[DFT-PBEsol] ZrInSn₂ in P4/mmm: density of electronic states g(E) within roughly 0.2 eV on either side of the Fermi level = 0.712 states/eV per atom, mean Fermi speed = 5.412 10⁵ m/s, modulus of rigidity (Hill average) = 22.32 GPa, VRH Young's modulus = 61.35 GPa, stiffness matrix element C11 = 92.36 GPa, stiffness matrix element C12 = 75.68 GPa
[HSE12] V₄GaSiN₂ in P6̄m2: density of electronic states g(E) within roughly 0.2 eV on either side of the Fermi level = 0.545 states/eV per atom
[DFT-PBEsol] Ca₂Pt₃Sb in R3̄m: density of electronic states g(E) within roughly 0.2 eV on either side of the Fermi level = 0.430 states/eV per atom, modulus of rigidity (Hill average) = 55.95 GPa, VRH Young's modulus = 146.1 GPa, stiffness matrix element C11 = 213.4 GPa, stiffness matrix element C12 = 73.30 GPa, stiffness matrix element C13 = 83.39 GPa
[DFT-r2SCAN] NbTa₃Si₂ in Fmm2: density of electronic states g(E) within roughly 0.2 eV on either side of the Fermi level = 0.531 states/eV per atom, directionally averaged resistivity–mean free path product = 19.18 10⁻¹⁶ Ω m²
[r2SCAN+SOC] TiNbSnC in P6₃mc: density of electronic states g(E) within roughly 0.2 eV on either side of the Fermi level = 0.540 states/eV per atom
[LDA (VWN)] MgZnAl in F4̄3m: density of electronic states g(E) within roughly 0.2 eV on either side of the Fermi level = 0.346 states/eV per atom, mean Fermi speed = 9.977 10⁵ m/s
[DFT (LDA)] Hf₄RhIn in P4/mmm, ε_biax = +2.4% in the (001) plane: density of electronic states g(E) within roughly 0.2 eV on either side of the Fermi level = 0.670 states/eV per atom
[DFT-r2SCAN] Ta₄NbW in C2/m, ε_biax = -0.8% in the (010) plane: density of electronic states g(E) within roughly 0.2 eV on either side of the Fermi level = 1.093 states/eV per atom, energy relative to the unstrained structure = 2.292 meV/atom, mean in-plane normal stress in the tension-positive convention = -2.560 GPa
[DFT-HSE06] PdCuNiSn₂ in P3m1: density of electronic states g(E) within roughly 0.2 eV on either side of the Fermi level = 0.245 states/eV per atom
[DFT-PBEsol] HfCu₅Al in P4/mmm: density of electronic states g(E) within roughly 0.2 eV on either side of the Fermi level = 0.343 states/eV per atom, stiffness matrix element C11 = 217.3 GPa, stiffness matrix element C12 = 43.71 GPa, stiffness matrix element C13 = 125.0 GPa, stiffness matrix element C33 = 157.2 GPa, stiffness matrix element C44 = -3.25 GPa
[r2SCAN+SOC] La₃In₂Al in P3̄m1: density of electronic states g(E) within roughly 0.2 eV on either side of the Fermi level = 0.399 states/eV per atom
[DFT-r2SCAN] Mo2PtAg in Pmm2: density of electronic states g(E) within roughly 0.2 eV on either side of the Fermi level = 0.536 states/eV per atom, mean Fermi speed = 4.245 10⁵ m/s, intraband plasma frequency ω_p (isotropic average) = 4.730 eV, directionally averaged resistivity–mean free path product = 11.79 10⁻¹⁶ Ω m²